| compound | system | method | remark | reaction energy with each species adsorbed separately [eV] |
|---|---|---|---|---|
| the reaction Ru(dmpd)* + O* → Ru* + CH3C(CH2)CHC(CH2)(CH3)O* on Ru(10-15) | dmpd: 2,4-dimethylpentadienyl | RPBE//rev-vdW-DF2 | this method puts whole depositions too far uphill | 1.67 |